Relaxed structures from a DFT study of SiH3SiH2 adsorbed on Si-terminated CoSi2(111) precovered with 1.8 PF3 per nm²

They can include metastable forms and reference structures, such as a clean host or a free molecule. Learned potentials proposed many of the starting structures, and made any amorphous part.

A slab (Co36F6H5P2Si74), relaxed in rev-vdW-DF2 with the first 54 atoms held:
123
Lattice="11.3475 0 0 -5.6737 9.8272 0 0 0 27.5" pbc="T T F"
Si 0 2.184 6
Si 3.783 2.184 6
Si 7.565 2.184 6
Si -1.891 5.46 6
Si 1.891 5.46 6
Si 5.674 5.46 6
Si -3.782 8.735 6
Si 0 8.735 6
Si 3.783 8.735 6
Co 1.891 1.092 6.772
Co 5.674 1.092 6.772
Co 9.456 1.092 6.772
Co 0 4.368 6.772
Co 3.783 4.368 6.772
Co 7.565 4.368 6.772
Co -1.891 7.643 6.772
Co 1.891 7.643 6.772
Co 5.674 7.643 6.772
Si 0 0 7.544
Si 3.783 0 7.544
Si 7.565 0 7.544
Si -1.891 3.276 7.544
Si 1.891 3.276 7.544
Si 5.674 3.276 7.544
Si -3.783 6.552 7.544
Si 0 6.552 7.544
Si 3.783 6.552 7.544
Si 1.891 1.092 9.088
Si 5.674 1.092 9.088
Si 9.456 1.092 9.088
Si 0 4.368 9.088
Si 3.783 4.368 9.088
Si 7.565 4.368 9.088
Si -1.891 7.643 9.088
Si 1.891 7.643 9.088
Si 5.674 7.643 9.088
Co 0 0 9.861
Co 3.783 0 9.861
Co 7.565 0 9.861
Co -1.891 3.276 9.861
Co 1.891 3.276 9.861
Co 5.674 3.276 9.861
Co -3.783 6.552 9.861
Co 0 6.552 9.861
Co 3.783 6.552 9.861
Si 0 2.184 10.633
Si 3.783 2.184 10.633
Si 7.565 2.184 10.633
Si -1.891 5.46 10.633
Si 1.891 5.46 10.633
Si 5.674 5.46 10.633
Si -3.782 8.735 10.633
Si 0 8.735 10.633
Si 3.783 8.735 10.633
Si 7.569 0.012 12.172
Si -1.867 3.261 12.183
Si 1.897 3.296 12.181
Si 5.66 3.262 12.184
Si -0.002 6.543 12.173
Si 3.797 6.542 12.174
Si -3.776 6.568 12.182
Si -1.864 9.812 12.179
Si 5.657 9.812 12.18
Co 7.57 2.195 12.933
Co -1.895 5.448 12.933
Co 5.691 5.449 12.934
Co 0.03 2.164 12.955
Co 3.762 2.165 12.957
Co 1.897 5.485 12.962
Co 0.034 8.72 12.956
Co 3.757 8.72 12.959
Co -3.777 8.761 12.956
Si 5.676 1.091 13.694
Si 9.457 1.093 13.695
Si 0.001 4.365 13.693
Si 3.787 4.365 13.694
Si 7.567 4.371 13.726
Si -1.887 7.64 13.681
Si 5.674 7.641 13.681
Si 1.892 1.094 13.756
Si 1.89 7.641 13.751
Si 7.559 2.227 15.219
Si -1.929 5.449 15.221
Si 5.706 5.45 15.227
Si 0.032 2.166 15.259
Si 3.738 2.167 15.261
Si 1.882 5.517 15.259
Si 0.043 8.709 15.254
Si 3.721 8.712 15.255
Si -3.792 8.8 15.257
Co 5.668 1.094 15.994
Co 9.447 1.096 15.997
Co -0.012 4.37 15.992
Co 3.779 4.372 15.992
Co -1.902 7.653 15.969
Co 5.661 7.655 15.968
Co 7.562 4.375 16.16
Co 1.883 1.101 16.397
Co 1.88 7.645 16.401
Si -1.863 3.249 16.641
Si 5.63 3.25 16.629
Si 3.873 6.504 16.646
Si -1.809 9.776 16.647
Si 5.574 9.776 16.643
Si 7.556 0.115 16.662
Si 1.883 3.392 16.658
Si -0.114 6.501 16.653
Si -3.796 6.637 16.684
Si 7.657 4.815 18.389
H 7.489 6.461 18.426
P 1.873 1.087 18.461
P 1.882 7.642 18.462
H -2.352 4.836 19.079
F -3.799 9.536 19.247
F 0.686 1.759 19.267
F 3.053 1.764 19.273
F 1.881 6.271 19.257
F 0.702 8.324 19.27
F 3.069 8.318 19.266
H 4.756 5.223 19.64
H 5.608 2.958 19.952
Si 5.959 4.409 19.977
H 6.471 4.788 21.328

A slab (Co36F6H5P2Si74), relaxed in rev-vdW-DF2 with the first 54 atoms held:
123
Lattice="11.3475 0 0 -5.6737 9.8272 0 0 0 27.5" pbc="T T F"
Si 0 2.184 6
Si 3.783 2.184 6
Si 7.565 2.184 6
Si -1.891 5.46 6
Si 1.891 5.46 6
Si 5.674 5.46 6
Si -3.782 8.735 6
Si 0 8.735 6
Si 3.783 8.735 6
Co 1.891 1.092 6.772
Co 5.674 1.092 6.772
Co 9.456 1.092 6.772
Co 0 4.368 6.772
Co 3.783 4.368 6.772
Co 7.565 4.368 6.772
Co -1.891 7.643 6.772
Co 1.891 7.643 6.772
Co 5.674 7.643 6.772
Si 0 0 7.544
Si 3.783 0 7.544
Si 7.565 0 7.544
Si -1.891 3.276 7.544
Si 1.891 3.276 7.544
Si 5.674 3.276 7.544
Si -3.783 6.552 7.544
Si 0 6.552 7.544
Si 3.783 6.552 7.544
Si 1.891 1.092 9.088
Si 5.674 1.092 9.088
Si 9.456 1.092 9.088
Si 0 4.368 9.088
Si 3.783 4.368 9.088
Si 7.565 4.368 9.088
Si -1.891 7.643 9.088
Si 1.891 7.643 9.088
Si 5.674 7.643 9.088
Co 0 0 9.861
Co 3.783 0 9.861
Co 7.565 0 9.861
Co -1.891 3.276 9.861
Co 1.891 3.276 9.861
Co 5.674 3.276 9.861
Co -3.783 6.552 9.861
Co 0 6.552 9.861
Co 3.783 6.552 9.861
Si 0 2.184 10.633
Si 3.783 2.184 10.633
Si 7.565 2.184 10.633
Si -1.891 5.46 10.633
Si 1.891 5.46 10.633
Si 5.674 5.46 10.633
Si -3.782 8.735 10.633
Si 0 8.735 10.633
Si 3.783 8.735 10.633
Si 3.786 0.018 12.18
Si -1.893 3.299 12.184
Si 1.895 3.275 12.168
Si 5.678 3.275 12.173
Si 0.016 6.533 12.185
Si 3.794 6.544 12.176
Si 7.545 6.533 12.183
Si -5.651 9.807 12.184
Si 1.874 9.819 12.188
Co 0.004 2.178 12.9
Co 7.564 2.194 12.932
Co 3.788 8.729 12.916
Co 3.783 2.214 12.959
Co 1.923 5.441 12.96
Co 5.659 5.434 12.991
Co -1.9 5.484 12.975
Co -3.753 8.713 12.957
Co -0.025 8.715 12.959
Si 1.889 1.089 13.681
Si 5.671 1.094 13.688
Si 9.453 1.093 13.672
Si 0.001 4.362 13.68
Si 7.561 4.364 13.744
Si 1.891 7.642 13.69
Si 5.676 7.638 13.699
Si 3.784 4.365 13.768
Si -1.894 7.643 13.776
Si -0.019 2.155 15.171
Si 7.563 2.184 15.227
Si 3.78 8.766 15.198
Si 3.746 2.231 15.25
Si 1.938 5.434 15.252
Si 5.62 5.419 15.3
Si -1.9 5.484 15.279
Si -3.77 8.735 15.261
Si -0.036 8.734 15.268
Co 1.872 1.085 15.985
Co 5.65 1.103 15.98
Co 9.446 1.098 15.987
Co -0.002 4.37 15.971
Co 5.668 7.639 15.999
Co 1.88 7.651 15.988
Co 7.571 4.37 16.134
Co 3.766 4.367 16.427
Co -1.895 7.646 16.406
Si 7.558 0.011 16.642
Si -1.831 3.249 16.621
Si 1.765 3.202 16.648
Si 0.087 6.499 16.631
Si 7.478 6.552 16.626
Si 11.32 0.007 16.678
Si 3.771 0.117 16.66
Si 5.696 3.198 16.742
Si 3.767 6.682 16.664
Si 7.455 4.037 18.388
H 6.073 3.172 18.492
P 3.509 4.439 18.476
P -1.836 7.663 18.465
F 2.2 5.049 19.129
F -0.648 8.363 19.243
F 3.546 3.1 19.328
H 7.034 5.181 19.256
F -1.78 6.283 19.261
F -3.015 8.304 19.304
F 4.53 5.246 19.386
H 8.206 1.13 19.521
H -1.244 2.661 19.66
Si 8.624 2.533 19.808
H 8.218 2.906 21.198

A slab (Co36F6H5P2Si74), relaxed in rev-vdW-DF2 with the first 54 atoms held:
123
Lattice="11.3475 0 0 -5.6737 9.8272 0 0 0 27.5" pbc="T T F"
Si 0 2.184 6
Si 3.783 2.184 6
Si 7.565 2.184 6
Si -1.891 5.46 6
Si 1.891 5.46 6
Si 5.674 5.46 6
Si -3.782 8.735 6
Si 0 8.735 6
Si 3.783 8.735 6
Co 1.891 1.092 6.772
Co 5.674 1.092 6.772
Co 9.456 1.092 6.772
Co 0 4.368 6.772
Co 3.783 4.368 6.772
Co 7.565 4.368 6.772
Co -1.891 7.643 6.772
Co 1.891 7.643 6.772
Co 5.674 7.643 6.772
Si 0 0 7.544
Si 3.783 0 7.544
Si 7.565 0 7.544
Si -1.891 3.276 7.544
Si 1.891 3.276 7.544
Si 5.674 3.276 7.544
Si -3.783 6.552 7.544
Si 0 6.552 7.544
Si 3.783 6.552 7.544
Si 1.891 1.092 9.088
Si 5.674 1.092 9.088
Si 9.456 1.092 9.088
Si 0 4.368 9.088
Si 3.783 4.368 9.088
Si 7.565 4.368 9.088
Si -1.891 7.643 9.088
Si 1.891 7.643 9.088
Si 5.674 7.643 9.088
Co 0 0 9.861
Co 3.783 0 9.861
Co 7.565 0 9.861
Co -1.891 3.276 9.861
Co 1.891 3.276 9.861
Co 5.674 3.276 9.861
Co -3.783 6.552 9.861
Co 0 6.552 9.861
Co 3.783 6.552 9.861
Si 0 2.184 10.633
Si 3.783 2.184 10.633
Si 7.565 2.184 10.633
Si -1.891 5.46 10.633
Si 1.891 5.46 10.633
Si 5.674 5.46 10.633
Si -3.782 8.735 10.633
Si 0 8.735 10.633
Si 3.783 8.735 10.633
Si 7.563 0.021 12.176
Si -1.878 3.268 12.176
Si 1.891 3.302 12.175
Si 5.659 3.264 12.181
Si -0.019 6.543 12.176
Si 3.803 6.54 12.17
Si -3.779 6.571 12.181
Si -1.869 9.815 12.176
Si 5.651 9.815 12.175
Co 5.693 5.449 12.94
Co 1.899 5.494 12.95
Co 3.757 8.711 12.95
Co 0.02 2.172 12.956
Co 3.756 2.17 12.952
Co 7.565 2.209 12.958
Co -1.913 5.447 12.957
Co 0.024 8.722 12.957
Co -3.783 8.766 12.951
Si 1.887 1.095 13.741
Si 5.672 1.096 13.692
Si 9.451 1.087 13.668
Si 0.003 4.374 13.665
Si 3.781 4.369 13.688
Si -1.896 7.643 13.691
Si 1.886 7.646 13.742
Si 5.672 7.645 13.689
Si 7.557 4.372 13.76
Si 3.725 2.162 15.248
Si 1.879 5.526 15.244
Si 5.681 5.456 15.22
Si 3.719 8.712 15.245
Si -3.793 8.799 15.246
Si 0.045 2.157 15.257
Si 7.577 2.261 15.263
Si -1.953 5.411 15.26
Si 0.042 8.71 15.251
Co 9.454 1.088 15.946
Co 0.002 4.369 15.941
Co 5.667 1.095 15.987
Co 3.762 4.382 15.99
Co -1.899 7.649 15.986
Co 5.651 7.655 15.991
Co 7.488 4.413 16.27
Co 1.888 1.094 16.397
Co 1.879 7.648 16.397
Si 7.564 0.114 16.631
Si 5.558 3.226 16.622
Si 1.877 3.385 16.634
Si -0.105 6.493 16.63
Si -3.797 6.679 16.621
Si -1.806 9.778 16.647
Si 5.571 9.785 16.636
Si -1.796 3.218 16.736
Si 3.857 6.509 16.658
H 6.984 4.737 17.745
P 1.873 1.101 18.459
Si 8.335 3.981 18.516
P 1.861 7.636 18.457
F 0.68 1.79 19.247
H -2.449 5.199 19.184
F 0.666 8.313 19.249
F 3.05 1.788 19.268
F 1.858 6.267 19.255
F 3.035 8.32 19.275
F -3.808 9.566 19.267
H 7.436 1.118 19.593
Si 7.218 2.536 19.993
H 5.754 2.833 20.002
H 7.791 2.767 21.353

A slab (Co36F6H5P2Si74), relaxed in rev-vdW-DF2 with the first 54 atoms held:
123
Lattice="11.3475 0 0 -5.6737 9.8272 0 0 0 27.5" pbc="T T F"
Si 0 2.184 6
Si 3.783 2.184 6
Si 7.565 2.184 6
Si -1.891 5.46 6
Si 1.891 5.46 6
Si 5.674 5.46 6
Si -3.782 8.735 6
Si 0 8.735 6
Si 3.783 8.735 6
Co 1.891 1.092 6.772
Co 5.674 1.092 6.772
Co 9.456 1.092 6.772
Co 0 4.368 6.772
Co 3.783 4.368 6.772
Co 7.565 4.368 6.772
Co -1.891 7.643 6.772
Co 1.891 7.643 6.772
Co 5.674 7.643 6.772
Si 0 0 7.544
Si 3.783 0 7.544
Si 7.565 0 7.544
Si -1.891 3.276 7.544
Si 1.891 3.276 7.544
Si 5.674 3.276 7.544
Si -3.783 6.552 7.544
Si 0 6.552 7.544
Si 3.783 6.552 7.544
Si 1.891 1.092 9.088
Si 5.674 1.092 9.088
Si 9.456 1.092 9.088
Si 0 4.368 9.088
Si 3.783 4.368 9.088
Si 7.565 4.368 9.088
Si -1.891 7.643 9.088
Si 1.891 7.643 9.088
Si 5.674 7.643 9.088
Co 0 0 9.861
Co 3.783 0 9.861
Co 7.565 0 9.861
Co -1.891 3.276 9.861
Co 1.891 3.276 9.861
Co 5.674 3.276 9.861
Co -3.783 6.552 9.861
Co 0 6.552 9.861
Co 3.783 6.552 9.861
Si 0 2.184 10.633
Si 3.783 2.184 10.633
Si 7.565 2.184 10.633
Si -1.891 5.46 10.633
Si 1.891 5.46 10.633
Si 5.674 5.46 10.633
Si -3.782 8.735 10.633
Si 0 8.735 10.633
Si 3.783 8.735 10.633
Si -1.862 3.258 12.174
Si 1.899 3.291 12.185
Si 5.666 3.257 12.186
Si 0.006 6.544 12.175
Si 3.794 6.546 12.168
Si -3.77 6.567 12.186
Si -1.864 9.811 12.183
Si 1.901 9.825 12.175
Si 5.665 9.813 12.186
Co 7.577 2.179 12.929
Co -1.882 5.451 12.929
Co 5.679 5.457 12.913
Co 0.037 2.163 12.973
Co 3.765 2.163 12.966
Co 1.903 5.488 12.956
Co 0.033 8.715 12.963
Co 3.765 8.713 12.956
Co -3.772 8.759 12.967
Si 5.681 1.089 13.688
Si 9.462 1.088 13.685
Si 0.007 4.366 13.68
Si 3.785 4.365 13.686
Si 7.564 4.367 13.662
Si -1.885 7.637 13.69
Si 5.677 7.643 13.69
Si 1.895 1.088 13.783
Si 1.897 7.642 13.756
Si 7.574 2.221 15.225
Si -1.921 5.427 15.225
Si 5.675 5.46 15.197
Si 0.022 2.172 15.299
Si 3.75 2.175 15.277
Si 1.889 5.523 15.255
Si 0.052 8.704 15.26
Si 3.727 8.709 15.256
Si -3.793 8.762 15.279
Co 5.67 1.093 15.984
Co 9.452 1.086 15.97
Co 0.009 4.376 15.962
Co 3.765 4.378 15.985
Co 7.53 4.384 15.962
Co -1.895 7.641 15.985
Co 5.655 7.653 15.99
Co 1.896 1.085 16.404
Co 1.886 7.649 16.397
Si 7.564 0.116 16.647
Si 5.651 3.286 16.625
Si 1.884 3.379 16.649
Si -0.098 6.498 16.641
Si 7.544 6.561 16.638
Si -1.8 9.773 16.629
Si 9.445 3.277 16.714
Si 3.871 6.499 16.672
Si 5.575 9.783 16.652
P 1.952 1.041 18.47
P 1.869 7.649 18.463
Si 9.138 3.794 19.006
H -2.238 5.292 19.09
F 3.145 1.732 19.248
F 0.674 8.33 19.248
F -3.679 9.483 19.234
F 0.779 1.683 19.315
F 1.866 6.283 19.264
F 3.042 8.339 19.273
H 7.046 1.443 19.583
H 5.981 3.624 19.56
H -1.022 3.311 19.778
Si 7.206 2.874 19.981
H 7.33 2.946 21.469

A slab (Co36F6H5P2Si74), relaxed in rev-vdW-DF2 with the first 54 atoms held:
123
Lattice="11.3475 0 0 -5.6737 9.8272 0 0 0 27.5" pbc="T T F"
Si 0 2.184 6
Si 3.783 2.184 6
Si 7.565 2.184 6
Si -1.891 5.46 6
Si 1.891 5.46 6
Si 5.674 5.46 6
Si -3.782 8.735 6
Si 0 8.735 6
Si 3.783 8.735 6
Co 1.891 1.092 6.772
Co 5.674 1.092 6.772
Co 9.456 1.092 6.772
Co 0 4.368 6.772
Co 3.783 4.368 6.772
Co 7.565 4.368 6.772
Co -1.891 7.643 6.772
Co 1.891 7.643 6.772
Co 5.674 7.643 6.772
Si 0 0 7.544
Si 3.783 0 7.544
Si 7.565 0 7.544
Si -1.891 3.276 7.544
Si 1.891 3.276 7.544
Si 5.674 3.276 7.544
Si -3.783 6.552 7.544
Si 0 6.552 7.544
Si 3.783 6.552 7.544
Si 1.891 1.092 9.088
Si 5.674 1.092 9.088
Si 9.456 1.092 9.088
Si 0 4.368 9.088
Si 3.783 4.368 9.088
Si 7.565 4.368 9.088
Si -1.891 7.643 9.088
Si 1.891 7.643 9.088
Si 5.674 7.643 9.088
Co 0 0 9.861
Co 3.783 0 9.861
Co 7.565 0 9.861
Co -1.891 3.276 9.861
Co 1.891 3.276 9.861
Co 5.674 3.276 9.861
Co -3.783 6.552 9.861
Co 0 6.552 9.861
Co 3.783 6.552 9.861
Si 0 2.184 10.633
Si 3.783 2.184 10.633
Si 7.565 2.184 10.633
Si -1.891 5.46 10.633
Si 1.891 5.46 10.633
Si 5.674 5.46 10.633
Si -3.782 8.735 10.633
Si 0 8.735 10.633
Si 3.783 8.735 10.633
Si -1.887 3.29 12.182
Si 1.877 3.257 12.182
Si 5.699 3.267 12.189
Si -3.779 6.551 12.168
Si 0.009 6.551 12.166
Si 3.796 6.575 12.186
Si -5.65 9.807 12.184
Si -1.899 9.818 12.174
Si 1.889 9.808 12.188
Co 3.785 2.176 12.915
Co -1.881 5.485 12.949
Co 1.901 5.458 12.903
Co 5.684 5.469 12.93
Co -0.022 2.162 12.959
Co 7.598 2.162 12.961
Co -3.766 8.71 12.986
Co -0.022 8.72 12.956
Co 3.803 8.756 12.995
Si 1.89 1.088 13.7
Si 5.673 1.09 13.689
Si 0.004 4.364 13.679
Si 3.787 4.37 13.669
Si 7.571 4.37 13.683
Si -1.893 7.641 13.747
Si 1.892 7.639 13.683
Si 9.46 1.088 13.782
Si 5.678 7.636 13.753
Si 3.762 2.22 15.198
Si 1.886 5.436 15.175
Si -1.874 5.512 15.236
Si 5.646 5.452 15.218
Si -0.062 8.713 15.25
Si -0.032 2.181 15.269
Si 7.583 2.174 15.266
Si -3.749 8.708 15.287
Si 3.787 8.743 15.312
Co 1.874 1.093 16.005
Co 5.659 1.101 15.988
Co -0.008 4.368 15.982
Co 3.767 4.385 15.98
Co 7.565 4.371 15.977
Co 1.871 7.647 15.972
Co 5.682 7.625 16.161
Co 9.437 1.091 16.418
Co -1.888 7.649 16.402
Si 5.65 3.287 16.634
Si -1.894 3.394 16.646
Si 7.537 6.467 16.645
Si 1.778 9.773 16.63
Si 3.772 0.129 16.667
Si 1.894 3.291 16.67
Si 0.101 6.488 16.655
Si 3.688 6.531 16.706
Si -5.602 9.821 16.658
Si 5.466 7.16 18.404
P 9.298 1.193 18.476
H 3.88 6.751 18.48
P -1.791 7.675 18.457
F 8.146 2.03 19.171
H 5.516 4.042 19.218
F -0.65 8.462 19.221
F -0.848 1.767 19.333
F -1.655 6.325 19.277
F -3.011 8.261 19.3
H 5.446 8.322 19.346
F 3.407 9.698 19.328
Si 6.085 5.313 19.762
H 7.555 5.162 19.927
H 5.454 5.603 21.088

A slab (Co36F6H5P2Si74), relaxed in rev-vdW-DF2 with the first 54 atoms held:
123
Lattice="11.3475 0 0 -5.6737 9.8272 0 0 0 27.5" pbc="T T F"
Si 0 2.184 6
Si 3.783 2.184 6
Si 7.565 2.184 6
Si -1.891 5.46 6
Si 1.891 5.46 6
Si 5.674 5.46 6
Si -3.782 8.735 6
Si 0 8.735 6
Si 3.783 8.735 6
Co 1.891 1.092 6.772
Co 5.674 1.092 6.772
Co 9.456 1.092 6.772
Co 0 4.368 6.772
Co 3.783 4.368 6.772
Co 7.565 4.368 6.772
Co -1.891 7.643 6.772
Co 1.891 7.643 6.772
Co 5.674 7.643 6.772
Si 0 0 7.544
Si 3.783 0 7.544
Si 7.565 0 7.544
Si -1.891 3.276 7.544
Si 1.891 3.276 7.544
Si 5.674 3.276 7.544
Si -3.783 6.552 7.544
Si 0 6.552 7.544
Si 3.783 6.552 7.544
Si 1.891 1.092 9.088
Si 5.674 1.092 9.088
Si 9.456 1.092 9.088
Si 0 4.368 9.088
Si 3.783 4.368 9.088
Si 7.565 4.368 9.088
Si -1.891 7.643 9.088
Si 1.891 7.643 9.088
Si 5.674 7.643 9.088
Co 0 0 9.861
Co 3.783 0 9.861
Co 7.565 0 9.861
Co -1.891 3.276 9.861
Co 1.891 3.276 9.861
Co 5.674 3.276 9.861
Co -3.783 6.552 9.861
Co 0 6.552 9.861
Co 3.783 6.552 9.861
Si 0 2.184 10.633
Si 3.783 2.184 10.633
Si 7.565 2.184 10.633
Si -1.891 5.46 10.633
Si 1.891 5.46 10.633
Si 5.674 5.46 10.633
Si -3.782 8.735 10.633
Si 0 8.735 10.633
Si 3.783 8.735 10.633
Si 3.793 0.014 12.187
Si -1.895 3.285 12.164
Si 1.865 3.295 12.184
Si 5.681 3.267 12.171
Si 0.022 6.544 12.175
Si 7.54 6.547 12.177
Si 3.77 6.583 12.165
Si 1.877 9.823 12.16
Si 5.652 9.822 12.175
Co 7.583 2.173 12.949
Co -1.893 5.471 12.914
Co 5.638 5.451 12.947
Co -3.788 8.739 12.913
Co -0.032 2.177 12.964
Co 3.773 2.214 12.951
Co 1.915 5.481 13.021
Co 0.013 8.716 12.968
Co 3.748 8.758 13.014
Si 1.882 1.094 13.683
Si 5.665 1.096 13.677
Si 9.442 1.1 13.741
Si -0.013 4.377 13.693
Si 3.778 4.371 13.745
Si 7.555 4.373 13.674
Si -1.905 7.649 13.693
Si 5.666 7.645 13.68
Si 1.882 7.653 13.779
Si 3.756 2.24 15.247
Si 7.6 2.191 15.232
Si 5.647 5.428 15.232
Si -1.946 5.485 15.177
Si -3.786 8.725 15.192
Si -0.03 8.709 15.25
Si -0.079 2.169 15.257
Si 1.925 5.47 15.321
Si 3.737 8.791 15.305
Co 1.861 1.1 15.986
Co 5.645 1.103 15.966
Co -0.025 4.385 15.992
Co 7.546 4.378 15.988
Co 5.641 7.645 15.974
Co -1.936 7.645 16.085
Co 9.435 1.11 16.432
Co 3.769 4.373 16.414
Co 1.846 7.689 16.413
Si 3.747 0.05 16.599
Si 1.778 3.227 16.642
Si 5.755 3.224 16.642
Si -0.061 6.505 16.613
Si 7.504 6.55 16.637
Si 7.446 0.078 16.656
Si -1.915 3.41 16.663
Si 3.851 6.606 16.655
Si -5.596 9.775 16.653
H 2.773 7.434 17.679
Si -1.663 7.463 18.381
P 9.489 1.132 18.488
P 3.805 4.255 18.468
Si 0.786 7.828 18.581
H -1.977 6.153 19.047
H 0.787 9.255 19.062
F 3.85 2.854 19.204
F -0.656 1.802 19.269
F 8.327 1.826 19.311
F 2.608 4.864 19.312
F 4.971 4.942 19.29
H -2.204 8.544 19.274
F 3.808 9.588 19.29
H 1.445 7.007 19.635
